Calculated properties

bare InP(110), etch step *InF + F2(g) → *InF-F + F (on 1 P) (F2 splitting its F-F bond; once the site has reacted with 1 F2), 1.47 nm² cell | HSE06-D3(BJ)//r²SCAN+rVV10 (remark: not checked against measurements; a barrierless path may exist; a higher saddle may lie on the way; a lower path may exist; the saddle covers only a later part of the step) | reaction barrier with respect to the path's starting point 0.17 eV | energy of the TS referenced to the separated reactants -5.68 eV
β-Si$_{3}$N$_{4}$(0001) surface terminated with 6.0 OH nm⁻² and 6.0 NH nm⁻², reaction O-H* + Hf(MeCp)2Me2 → O-Hf(MeCp)Me2* + MeCpH (Hf(MeCp)2Me2 = dimethylbis(methylcyclopentadienyl)hafnium), 1.50 nm² surface unit cell, gas-phase pressure of 10 Pa | transition-state theory on optB88-vdW//r²SCAN+rVV10 (remark: r2SCAN+rVV10 missed its lab check on sticking probabilities; a lower path may exist; the slab has a lower form; with estimated vibrations) | log₁₀ of the net reaction rate per surface site (s⁻¹) at 150 °C, side reactions ignored -9.9 | log₁₀ of the net reaction rate per surface site (s⁻¹) at 250 °C, side reactions ignored -8.3 | log₁₀ of the net reaction rate per surface site (s⁻¹) at 350 °C, side reactions ignored -7.3 | log₁₀ of the net reaction rate per surface site (s⁻¹) at 450 °C, side reactions ignored -6.5
e + AsOCl$_{2}$ → O + AsCl$_{2}$+ + 2e (dissociative ionization, gas phase) | CCSD(T)//ωB97X-D3(BJ) (remark: not checked against measurements) | thermodynamic threshold energy at 0 K 11.92 eV
polar orthorhombic (Pca21) HfO2 with Se on 6.25% of the anion sites, homogeneous switching, Pca2_1 → Pbcm → Pca2_1 with O crossing the cation planes, stress-free Hf$_{32}$O$_{60}$Se$_{4}$ cell | HSE06 on r²SCAN+rVV10 geometries | calculated energy gap (at the transition state) 3.19 eV